{"compound": "ordered NbAs₀.₁₂₅P₀.₈₇₅", "space_group": "Cmm2, orthorhombic", "method": "MS0", "volume [Å³ per atom]": 16.0}
{"compound": "Nb₄AlSiN₂", "space_group": "P6̄m2, hexagonal", "method": "GGA-PBEsol", "formation energy [eV per atom]": -0.82}
{"compound": "ScGaAl2N4", "space_group": "R3m", "system": "+1.5% biaxial strain in the (0001) plane", "method": "GGA-PBEsol", "energy relative to the unstrained cell [meV/atom]": 5.900, "mean in-plane stress, positive in tension [GPa]": 5.561}
{"compound": "IrRu", "space_group": "C2/m, monoclinic", "method": "TM", "density of states within about 0.4 eV of the Fermi level [states/eV per atom]": 0.961, "energy of mixing from Ru and Ir in the P63/mmc structure [meV/atom]": -78.31}